DFT results

* Hf$_4$ZrAg$_5$ [P4/mmm]: DFT (PBEsol) wavenumber of the lowest-lying optical phonon at the Brillouin zone centre (negative if imaginary) 36.61 cm⁻¹
* Rh$_2$CoPtAl$_4$ [R$\bar{3}$m], biaxial ε$_∥$ = +1%, (0001) plane: DFT (PBEsol) theoretical VBM–CBM gap 0.00 eV